Simulation summary

PBE predicts that a (001)-oriented NaCl-type yttrium monoarsenide surface (thickness t = 5.8 Å) has a surface energy per unit area of 0.65 J/m2.
r2SCAN gives a (110)-oriented Cu<sub>2</sub>SrN<sub>2</sub> surface (space group P2/m) (thickness t = 12.5 Å) a surface energy per unit area of 0.02 J/m2.